Computed values

With r²SCAN+rVV10 shifted to the HSE06 gap, we obtain for Rb2TeI4Br2 (space group C2/m) a n (λ = 589 nm, E nearly ⊥ bc) of 2.49, a refractive index (589 nm, 7° from c) of 3.01 and a real part of the refractive index for E ∥ b at 589 nm of 3.19.
Calculations on Sr2ZnTe2F2 (space group P-4m2) with r²SCAN shifted to the HSE06 gap yield a calculated absorption onset energy minus bandgap of 0.17 eV, a direct absorption edge (α = 10 μm⁻¹) of 3.95 eV, a direct optical absorption coefficient α at λ = 589 nm of 0.00 per μm and an ideal PCE at 0.5 μm absorber thickness (direct transitions only) of 6.5 %.